First-principles data

crystal & symmetry & method & mixing enthalpy with respect to P63mc YAuSi and P63mc YAuGe [meV per atom] \\
\hline
Y$_{2}$Au$_{2}$SiGe & Cm, No. 8 & HSE06 hybrid DFT & 1.728 \\